DFT results

r2SCAN predicts that Co$_{3}$MgMn$_{6}$O$_{16}$ [P3m1] (remark: not the ground state) has a ΔE$_{f}$ of -1.9 eV atom⁻¹.

PBEsol gives NbSbZr [I4/mmm] an elastic constant C$_{33}$ of 264.8 GPa, an elastic constant C$_{44}$ of 36.21 GPa and a polycrystalline Poisson's ratio ν (Hill average) of 0.362.

mBEEF predicts that AgAuMgY [F$\bar{4}$3m] has an average volume per atom of 21 Å³/atom.

PBEsol+SOC gives CaRhCoP2 [I-4m2] (+4.5% shear strain between [110] and [001]) a magnetic moment of 0.2 μB per atom.

HSE06+D3(BJ) gives BiGeSeTe$_{2}$ [C2] (+1% (001) biaxial strain, out-of-plane dimension fixed) a calculated E$_{gap}$ of 0.5 eV.

EAM (force field) predicts that Ti3MoCo2 [P4/mmm] has an average volume per atom of 15 Å³/atom.

optB88-vdW predicts that Ca$_{2}$Sb [P4/nmm] has a density of states N(E) averaged over approximately E$_{F}$ ± 0.2 eV of 1.115 states/eV per atom.

r2SCAN gives FLaSe [P4/nmm] (in the YSeF lattice) (remark: without LO-TO splitting) a highest Γ-point phonon frequency of 364 cm-1.

PET-OMAD-S (machine-learned potential) predicts that AgMgSb [P6$_{3}$mc] has a lowest optical phonon frequency at Γ (imaginary shown as negative) of 46.81 cm-1.

MACE-MPA-0 (machine-learned potential) predicts that RuTaTiW [P4mm] has a lowest optical phonon frequency at Γ (imaginary shown as negative) of 119.9 cm-1.

LDA predicts that NbNiSn [F-43m] (at 1.5 GPa) has an average volume per atom of 17 Å³/atom.

r2SCAN predicts that Al$_{2}$As$_{3}$B [P3m1] has an a of 3.813 Å, a length of lattice vector c of 9.480 Å, a crystal density of 4.027 g/cc, an average nearest-neighbor distance ⟨d$_{NN}$⟩ of 2.270 Å, a minimum first-shell coordination distance d$_{min}$ of Al of 2.388 Å and a longest Al bond length in the first coordination shell of 2.461 Å.